Ni3Cu [I4/mmm]
functional: HSE06
remark: doubtful: it includes the strain energy of another functional's geometry
ΔHf: 0.07 eV per atom

Ag1 In1 Sr1 [P-62m, #189]
functional: r2SCAN
ΔHf: -0.42 eV per atom

Ga6 Mn1 Zn6 [C2/m, #12]
functional: LDA
remark: doubtful: it includes the strain energy of another functional's geometry
ΔHf: 0.05 eV per atom

ordered Rb0.8Na0.2H [R-3m, #166]
functional: PBEsol+D3
remark: doubtful: it includes the strain energy of another functional's geometry
ΔHf: -0.29 eV per atom

Bi2 O1 Zn4 [I4/mmm, #139]
functional: PBEsol
ΔHf: -0.10 eV per atom

Cu6 Ta1 Ti2 [P6/mmm, #191]
functional: PET-MAD-S 1.6 (machine-learned potential)
ΔHf: -0.05 eV per atom

Bi2 Na1 O12 Ti4 Tl1 [Amm2, #38]
functional: PBEsol
ΔHf: -2.41 eV per atom

GeAsS3 [C2/m]
functional: r2SCAN+rVV10
ΔHf: -0.28 eV per atom